First-principles data

Q: What does DFT-HSE06 give for the (110) surface of Hf2Au3 [I4/mmm] (4.9 Å film)?
A: The calculated E_gap is 0.00 eV.